Simulation summary

PdAu2Cu2Zn2 (space group C2/m, No. 12), substitutional In impurity at the Zn site, 1 in 8; HSE06; electronic DOS in a window of about ±0.4 eV centered on the Fermi energy 0.244 states/eV per atom
Y5ZrN6 (space group C2/m), C substituting for N (site 1 of 2), 1 in 18; HSE06; ΔE_sub 2.6 eV
ordered Ga0.2Al0.8As0.2Sb0.8(100) surface (space group Imm2, No. 44), 6.4 Å film; r2SCAN; electron affinity (EA) 4.8 eV
SrPd2Si2 (space group I4/mmm); PBEsol; calculated E_g 0.0 eV
Hf3Si2 (space group P4/mbm, No. 127), substitutional Pb impurity at the Hf site (6-fold site), 1 in 18; MVS; electronic DOS in a window of about ±0.4 eV centered on the Fermi energy 0.486 states/eV per atom
Rb2CaZn2Se3S (space group Cm, No. 8); PBEsol (remark: doubtful); directionally averaged hole effective mass (harmonic mean) 0.733 m_0
InGa2B2P5 (space group R3m, No. 160); r2SCAN; directionally averaged hole effective mass (harmonic mean) 0.329 m_0
two-layer pseudowollastonite (CaSiO3); HSE06+SOC; calculated largest E_g near the Fermi energy 6.559 eV; calculated energy of the lowest unoccupied state relative to the highest occupied state 6.559 eV